compound & symmetry & case & method & remark & result \\
\hline
CaCu6O8 & Fm-3m & neutral point defect Va(Cu), 30-atom cell & r²SCAN+D4 & - & average DOS within approximately ±0.4 eV of the Fermi level 0.407 states/eV per atom \\
RhPdO2 delafossite & - & neutral point defect Rh(Pd), 28-atom cell & BEEF-vdW & - & average DOS within approximately ±0.4 eV of the Fermi level 0.370 states/eV per atom \\
Ti3TaRu2 & P4/mmm & Nb substituting for Ta, 1 in 4 & r²SCAN & - & average DOS within approximately ±0.4 eV of the Fermi level 0.614 states/eV per atom \\
ScFe3 & R-3m & neutral Fe-on-Sc antisite (20-fold site), 36-atom cell & r²SCAN & - & average DOS within approximately ±0.4 eV of the Fermi level 0.677 states/eV per atom; spin polarization near the Fermi level -53.61 %; total spin moment ms of the cell 62.31 μB; maximum local spin moment 3.292 μB \\
Ni5GaSe8 & I-4m2 & point defect P(Se) (next to 1 Ga and 3 Ni), 1 in 16 & optB88-vdW & - & average DOS within approximately ±0.4 eV of the Fermi level 0.614 states/eV per atom \\
D019 Mn3Ga & P63/mmc & point defect Co(Ga), 1 in 6 & PBEsol & not the ground state; doubtful: the cells may be in different spin or electronic states, so their differences needn't come from the stated change & average DOS within approximately ±0.4 eV of the Fermi level 1.193 states/eV per atom; spin polarization near the Fermi level 2.55 %; total spin moment ms of the cell 4.143 μB; maximum local spin moment 1.877 μB \\
Mg2Cu3Ge & R-3m & Al substituting for Ge, 1 in 4 & r²SCAN & - & average DOS within approximately ±0.4 eV of the Fermi level 0.242 states/eV per atom \\
ordered Zr0.5Ti0.5Se2 & P2/m & point defect Ta(Zr), 1 in 4 & vdW-DF & - & average DOS within approximately ±0.4 eV of the Fermi level 0.403 states/eV per atom \\
MoVS3Te & P3m1 & Cr substituting for Mo (3-fold site), 1 in 6 & SOGGA & - & average DOS within approximately ±0.4 eV of the Fermi level 0.366 states/eV per atom; spin polarization near the Fermi level -28.27 %; total spin moment ms of the cell 4.619 μB; maximum local spin moment 0.787 μB \\
Y2NiZn7 & P-4m2 & neutral point defect Va(Zn) (site 5 of 5), 30-atom cell & optB86b-vdW & - & average DOS within approximately ±0.4 eV of the Fermi level 0.611 states/eV per atom \\
YPt6B2 & P6/mmm & neutral point defect Va(Y), 54-atom cell & PBEsol & - & average DOS within approximately ±0.4 eV of the Fermi level 0.310 states/eV per atom \\
Sc3Pd2Ge4 & C2/m & Al substituting for Ge (9-fold site), 1 in 12 & r²SCAN & - & average DOS within approximately ±0.4 eV of the Fermi level 0.418 states/eV per atom \\
VMo4Si10 & I4/mmm & - & MS-PBEl & - & average DOS within approximately ±0.4 eV of the Fermi level 0.201 states/eV per atom \\
Mg2NiAl3 & P63/mmc & - & HSE06 & - & average DOS within approximately ±0.4 eV of the Fermi level 0.252 states/eV per atom \\
Hf3PTe3 & P21/m & - & r²SCAN & - & average DOS within approximately ±0.4 eV of the Fermi level 0.344 states/eV per atom \\
TaNb12Sb3 & Pmmm & - & vdW-DF-cx & - & average DOS within approximately ±0.4 eV of the Fermi level 0.770 states/eV per atom \\
B2 nickel monoaluminide & Pm-3m & point defect Cu(Al), 1 in 16 & r²SCAN & - & average DOS within approximately ±0.4 eV of the Fermi level 0.460 states/eV per atom \\
LaCoGa6 & P4/mmm & point defect In(Ga) (next to 2 Co and 3 Ga), 1 in 24 & HISS & - & average DOS within approximately ±0.4 eV of the Fermi level 0.246 states/eV per atom \\
ZrTi3C2S2 & P3m1 & neutral Zr vacancy, 32-atom cell & r²SCAN+SOC & - & average DOS within approximately ±0.4 eV of the Fermi level 0.323 states/eV per atom \\
Pt2In3 & P-3m1 & point defect Cd(In) (11-fold site), 1 in 18 & r²SCAN & - & average DOS within approximately ±0.4 eV of the Fermi level 0.231 states/eV per atom \\
titanium disilicide & C2/c & point defect Pd(Si) (12-fold site), 1 in 20 & rSCAN & - & average DOS within approximately ±0.4 eV of the Fermi level 0.341 states/eV per atom \\
BaAu2GaGe & I-4m2 & point defect In(Ga), 11.1% In & SG4 & - & average DOS within approximately ±0.4 eV of the Fermi level 0.479 states/eV per atom \\
ThFe2Ge2 & I4/mmm & - & SG4 & - & average DOS within approximately ±0.4 eV of the Fermi level 0.800 states/eV per atom \\
SnPtS2Te2 & Imm2 & P substituting for Te (next to 2 Pt and 1 Sn), 1 in 8 & HSE03 & - & average DOS within approximately ±0.4 eV of the Fermi level 0.131 states/eV per atom \\
Y2RuCoSi2 & P-4m2 & neutral Co-on-Y antisite, 24-atom cell & HSE06 & - & average DOS within approximately ±0.4 eV of the Fermi level 0.410 states/eV per atom; spin polarization near the Fermi level -6.47 %; total spin moment ms of the cell 3.719 μB; maximum local spin moment 2.066 μB \\
Ta2NbIr & P42/mmc & point defect Ag(Ir), 1 in 8 & PBEsol & - & average DOS within approximately ±0.4 eV of the Fermi level 0.713 states/eV per atom \\
MgMnP & P4/nmm & point defect Sn(Mg), 1 in 8 & r²SCAN+rVV10 & - & average DOS within approximately ±0.4 eV of the Fermi level 0.470 states/eV per atom; spin polarization near the Fermi level 36.46 %; total spin moment ms of the cell 22.33 μB; maximum local spin moment 3.053 μB \\
Mo2RhCo5 & Amm2 & point defect Nb(Mo) (site 1 of 2), 1 in 8 & PBEsol & doubtful: the average over energy may be far from the value at the Fermi level itself, and can even change the other way & average DOS within approximately ±0.4 eV of the Fermi level 0.882 states/eV per atom; spin polarization near the Fermi level -1.93 % \\
W5Cr3N8 & P3m1 & point defect C(N) (site 1 of 8), 12.5% C & PBEsol & - & average DOS within approximately ±0.4 eV of the Fermi level 0.548 states/eV per atom; spin polarization near the Fermi level 21.09 %; total spin moment ms of the cell 4.907 μB; maximum local spin moment 1.492 μB \\
Zr6B2CS3 & P-1 & neutral point defect Va(S) (site 1 of 2), 36-atom cell & HSEsol & - & average DOS within approximately ±0.4 eV of the Fermi level 0.262 states/eV per atom \\
PbSi5Ge6 & P3m1 & point defect P(Ge) (site 2 of 6), 1 in 18 & LDA & - & average DOS within approximately ±0.4 eV of the Fermi level 0.197 states/eV per atom \\
Ba6AgN & R-3 & neutral point defect Va(N), 32-atom cell & r²SCAN & - & average DOS within approximately ±0.4 eV of the Fermi level 1.117 states/eV per atom \\